DFT results

AgPd₂Lu [P4/mmm, tetragonal] (fixed ScPd₂Ag cell) was studied in hybrid DFT (HSE06), where its calculated energy band gap equals 0.00 eV.

GeSn₃O₈ [Pmmm, orthorhombic] was studied in rVV10, where its calculated energy band gap equals 0.86 eV.

Within hybrid DFT (HSE06), Sc₄Pb₃O₉ [R3̄, rhombohedral] is found to have a calculated energy band gap of 3.31 eV.

YTeF [C2/m, monoclinic] was studied in hybrid DFT (HSE06), where its calculated energy band gap equals 1.10 eV.

Within SOGGA11, Al₂Cu₄HfSr [P6̄m2, hexagonal] is found to have a calculated energy band gap of 0.00 eV.

SnSrO₃ [Cmcm, orthorhombic] was studied in evGW@r2SCAN, where its calculated energy band gap equals 4.82 eV. Experiment gives SnSrO3 (Pnma) a band gap of 4.0 eV (approximate value).

MgCdSTe [R3m] (-1% biaxial strain in the (0001) plane) was studied in DD-r2SCANH, where its calculated energy band gap equals 1.97 eV.

Be₃Zn₃Se₅Te [P3m1, trigonal] was studied in r2SCAN0, where its calculated energy band gap equals 3.68 eV.

Within hybrid DFT (HSE06), ZnMg₃O₄ [Pm3̄m, cubic] (at 5 GPa) is found to have a calculated energy band gap of 4.34 eV.

Within DFT-LDA, CuNbTi [P4/nmm, tetragonal] is found to have a calculated energy band gap of 0.00 eV.

Within PBEsol+SOC, GaAgMgCa [F4̄3m, cubic] is found to have a calculated energy band gap of 0.00 eV.

GaCd₂AuTe₄ [I4̄2m, tetragonal] was studied in hybrid DFT (HSE06), where its calculated energy band gap equals 0.81 eV.

Within LC-ωPBE, Ca₂SrBaO₂S₂ [P3m1, trigonal] is found to have a calculated energy band gap of 9.31 eV.

Within hybrid DFT (HSE06), Cd₂Br₃Cl₃ [C2, monoclinic] (at 0.5 GPa) is found to have a calculated energy band gap of 3.77 eV.

Rb2LiIrBr6 [P-3m1] (-1.2% biaxial strain in the (11-20) plane) was studied in r2SCAN+SOC, where its calculated energy band gap equals 1.79 eV.

YScO₃ [P2₁/m, monoclinic] was studied in N12, where its calculated energy band gap equals 3.43 eV. When YScO3 (phase not stated) is measured, the band gap is 5.8 eV (film, co-sputtered on Ge).